Calculated properties

According to r2SCAN, Mo2CoSn [Pmmm] has a volume of 16 Å³/atom.

At the r2SCAN level, V6Fe12Ga5Ge [Cmmm] shows a shear modulus of 92 GPa and a Young's modulus of 231 GPa.

According to r2SCAN, a Nb2V4O9(10-14) slab [P-3c1] has an ionization potential of 3.9 eV.

At the HSE06 level, Cd4ZnS5 [R3m] shows a calculated band gap of 2.2 eV.